When one Kr atom in ZrO2 (amorphous) (passing through a ring of 5 Zr and 5 O at one periodic cell's bottleneck, centred 1.79 Å from the nearest atom of the undisturbed structure, closest contact 2.52 Å between Kr of the gas and O of the glass) is calculated with transition-state theory on r²SCAN+rVV10 (remark: not checked against measurements; a learned potential made the glass; bonds of the glass change; a lower path may be missing; uncertain by an order of magnitude or more; a real film may be far more permeable), the log10 P at 25 °C for that cell (dilute-gas permeability P in mol/(m·s·Pa)) is -108.9, the log10 P at 200 °C for that cell (dilute-gas permeability P in mol/(m·s·Pa)) is -74.0 and the log10 P at 400 °C for that cell (dilute-gas permeability P in mol/(m·s·Pa)) is -56.3.
We ran transition-state theory on r²SCAN+rVV10 on one triplet O2 molecule in amorphous hydrogenated carbon (a-C:H) containing 36 at.% hydrogen (C96H54 model) (remark: not checked against measurements; the glass is a bond-switching model; the search can miss sites where the gas takes an electron or reacts; uncertain by an order of magnitude or more; a real film may be far more permeable; in some cells a lower path may be missing, or another electronic state may be lower, or the top is approximate, as no saddle converged) and found that its log10 of the permeation coefficient in mol/(m·s·Pa) (low-pressure limit, 200 °C, median of 5 cells) is -29.2 and its log10 of the permeation coefficient in mol/(m·s·Pa) (low-pressure limit, 400 °C, median of 5 cells) is -25.0.
When one H2 molecule in organosilicate glass (SiCOH) with one methyl group to three Si (modelled as Si30C10O55H30) is calculated with transition-state theory on r²SCAN+rVV10 (remark: not checked against measurements; the glass is a bond-switching model; uncertain by an order of magnitude or more; a real film may be far more permeable; in some cells the gas only turns or shifts at the saddle, or the top is approximate, as no saddle converged), the log10 of the permeation coefficient in mol/(m·s·Pa) (low-pressure limit, 25 °C, median of 5 cells) is -16.0, the log10 of the permeation coefficient in mol/(m·s·Pa) (low-pressure limit, 200 °C, median of 5 cells) is -14.6 and the log10 of the permeation coefficient in mol/(m·s·Pa) (low-pressure limit, 400 °C, median of 5 cells) is -13.9.
We ran transition-state theory on PBE0-D3(BJ) on r²SCAN+rVV10 geometries on one NH3 molecule in amorphous SiBCN with 8 at.% H (Si28B24N54C8H10 model) (remark: not checked against measurements; the glass is a bond-switching model; may hold only below about 10^-8 Pa; for the intact gas, which may also react with the glass; uncertain by an order of magnitude or more; a real film may be far more permeable; in some cells the gas only turns or shifts at the saddle, or the barrier is only a lower bound for its path, or a lower path may be missing, or counted from a lower form of the glass) and found that its log10 of the permeation coefficient in mol/(m·s·Pa) (low-pressure limit, 25 °C, median of 5 cells) is -25.7.
We ran transition-state theory on r²SCAN+rVV10 on one H2O molecule in non-crystalline SiO2 with 1 mol of OH per 6 mol of Si (simulation cell Si36O75H6) (remark: not checked against measurements; the glass is a bond-switching model; uncertain by an order of magnitude or more; a real film may be far more permeable; in some cells a lower path may be missing) and found that its log10 of the permeation coefficient in mol/(m·s·Pa) (low-pressure limit, 200 °C, median of 5 cells) is -17.6 and its log10 of the permeation coefficient in mol/(m·s·Pa) (low-pressure limit, 400 °C, median of 5 cells) is -17.0.
We ran transition-state theory on rev-vdW-DF2 on r²SCAN+rVV10 geometries on one HCl molecule in amorphous fluorinated silicon oxide (SiOF) with 7 at.% fluorine (simulation cell Si36F8O68) (remark: not checked against measurements; the glass is a bond-switching model; may hold only below about 10^5 Pa; uncertain by an order of magnitude or more; a real film may be far more permeable) and found that its log10 of the permeation coefficient in mol/(m·s·Pa) (low-pressure limit, 25 °C, median of 5 cells) is -27.6.
When one NH3 molecule in non-crystalline SiO2 of normal mass density from a bond-switching simulation is calculated with transition-state theory on r²SCAN on r²SCAN+rVV10 geometries (remark: not checked against measurements; the glass is a bond-switching model; may hold only below about 10^1 Pa; uncertain by an order of magnitude or more; a real film may be far more permeable; in some cells a lower path may be missing), the log10 of the permeation coefficient in mol/(m·s·Pa) (low-pressure limit, 25 °C, median of 5 cells) is -28.1.
We ran transition-state theory on r²SCAN+rVV10 on one Kr atom in Si3N4 (amorphous) (passing through a ring of 7 Si and 7 N at one periodic cell's bottleneck, centred 1.59 Å from the nearest atom of the undisturbed structure, closest contact 2.48 Å between Kr of the gas and N of the glass) (remark: not checked against measurements; a learned potential made the glass; bonds of the glass change; uncertain by an order of magnitude or more; a real film may be far more permeable) and found that its log10 P at 25 °C for that cell (dilute-gas permeability P in mol/(m·s·Pa)) is -177.5, its log10 P at 200 °C for that cell (dilute-gas permeability P in mol/(m·s·Pa)) is -117.3, its log10 P at 400 °C for that cell (dilute-gas permeability P in mol/(m·s·Pa)) is -86.7 and its log10 P at 900 °C for that cell (dilute-gas permeability P in mol/(m·s·Pa)) is -55.9.
We ran transition-state theory on r²SCAN+rVV10 on one CO2 molecule in phosphosilicate glass (PSG) with P:Si = 1:8 (Si32P4O74 model) (passing through a ring of 10 Si and 10 O at one periodic cell's bottleneck, centred 2.09 Å from the nearest atom of the undisturbed structure, closest contact 2.52 Å between C of the gas and O of the glass) (remark: not checked against measurements; the glass is a bond-switching model; may hold only below about 10^4 Pa; uncertain by an order of magnitude or more; a real film may be far more permeable) and found that its log10 P at 25 °C for that cell (dilute-gas permeability P in mol/(m·s·Pa)) is -27.7.
We ran transition-state theory on r²SCAN+rVV10 on one Ne atom in amorphous Si2N2O (at one cell's bottleneck, in a ring of 5 Si, 4 N and 1 O atoms, centred 2.07 Å from the nearest atom of the undisturbed glass, closest contact Ne to N 2.31 Å) (remark: not checked against measurements; a learned potential made the glass; uncertain by an order of magnitude or more; a real film may be far more permeable) and found that its log10 P at 25 °C for that cell (dilute-gas permeability P in mol/(m·s·Pa)) is -43.8, its log10 P at 200 °C for that cell (dilute-gas permeability P in mol/(m·s·Pa)) is -32.9, its log10 P at 400 °C for that cell (dilute-gas permeability P in mol/(m·s·Pa)) is -27.3 and its log10 P at 900 °C for that cell (dilute-gas permeability P in mol/(m·s·Pa)) is -21.7.
When one N2 molecule in hydrogen-free a-SiOC containing 9 at.% carbon (Si42C10O64 cell) (at one supercell's bottleneck, ringed by 10 Si, 1 C and 9 O atoms and centred 2.35 Å from the nearest atom of the empty host, with a closest N–O contact of 2.56 Å) is calculated with transition-state theory on r²SCAN+rVV10 (remark: not checked against measurements; the glass is a bond-switching model; for the intact gas, which may also react with the glass; uncertain by an order of magnitude or more; a real film may be far more permeable), the log10 P at 25 °C for that cell (dilute-gas permeability P in mol/(m·s·Pa)) is -26.3, the log10 P at 200 °C for that cell (dilute-gas permeability P in mol/(m·s·Pa)) is -22.1, the log10 P at 400 °C for that cell (dilute-gas permeability P in mol/(m·s·Pa)) is -19.9 and the log10 P at 900 °C for that cell (dilute-gas permeability P in mol/(m·s·Pa)) is -17.6.
When one Cl2 molecule in Si4O5N2 (amorphous) is calculated with transition-state theory on r²SCAN+rVV10 (remark: not checked against measurements; a learned potential made the glass; for the intact gas, which may also react with the glass; uncertain by an order of magnitude or more; a real film may be far more permeable), the log10 of the permeation coefficient in mol/(m·s·Pa) (low-pressure limit, 25 °C, median of 5 cells) is -62.2, the log10 of the permeation coefficient in mol/(m·s·Pa) (low-pressure limit, 200 °C, median of 5 cells) is -45.3, the log10 of the permeation coefficient in mol/(m·s·Pa) (low-pressure limit, 400 °C, median of 5 cells) is -36.7 and the log10 of the permeation coefficient in mol/(m·s·Pa) (low-pressure limit, 900 °C, median of 5 cells) is -27.9.
We ran transition-state theory on r²SCAN+rVV10 on one CO2 molecule in amorphous SiOCN with 11 at.% H (Si40O40N18C10H14 model) (at one cell's bottleneck, in a ring of 8 Si, 2 C, 1 N and 5 O atoms, centred 1.86 Å from the nearest atom of the undisturbed glass, closest contact C to H 2.35 Å) (remark: not checked against measurements; the glass is a bond-switching model; may hold only below about 10^3 Pa; for the intact gas, which may also react with the glass; uncertain by an order of magnitude or more; a real film may be far more permeable) and found that its log10 P at 25 °C for that cell (dilute-gas permeability P in mol/(m·s·Pa)) is -34.1.
When one He atom in organosilicate glass (SiCOH) with one methyl group to each Si (modelled as Si22C22O33H66) (at one cell's bottleneck, centred 1.64 Å from the nearest atom of the undisturbed glass, closest contact He to H 2.29 Å) is calculated with transition-state theory on r²SCAN+rVV10 (remark: not checked against measurements; the glass is a bond-switching model; the top is approximate, as no saddle converged; uncertain by an order of magnitude or more; a real film may be far more permeable), the log10 P at 25 °C for that cell (dilute-gas permeability P in mol/(m·s·Pa)) is -14.5, the log10 P at 200 °C for that cell (dilute-gas permeability P in mol/(m·s·Pa)) is -13.8 and the log10 P at 400 °C for that cell (dilute-gas permeability P in mol/(m·s·Pa)) is -13.5.
We ran transition-state theory on r²SCAN+rVV10 on one HCl molecule in methylated silica glass (SiCOH) with three Si atoms for every two methyl groups (simulation cell Si27C18O45H54) (bottleneck geometry for a single cell: centre to nearest atom of the empty glass 1.39 Å, shortest guest–glass separation H···O 1.99 Å) (remark: not checked against measurements; the glass is a bond-switching model; may hold only below about 10^5 Pa; uncertain by an order of magnitude or more; a real film may be far more permeable) and found that its log10 P at 25 °C for that cell (dilute-gas permeability P in mol/(m·s·Pa)) is -23.5.
When one HCl molecule in hydrogenated amorphous silicon carbonitride (SiCN:H) with 39% H (modelled as Si36N22C28H54) is calculated with transition-state theory on r²SCAN+rVV10 (remark: not checked against measurements; the glass is a bond-switching model; may hold only below about 10^4 Pa; for the intact gas, which may also react with the glass; uncertain by an order of magnitude or more; a real film may be far more permeable; in some cells what the saddle joins is unconfirmed, or the top is approximate, as no saddle converged, or the gas reacts beyond the saddle, or one of the path's saddles is unconfirmed, so the barrier may be too low), the log10 of the permeation coefficient in mol/(m·s·Pa) (low-pressure limit, 25 °C, median of 5 cells) is -27.1.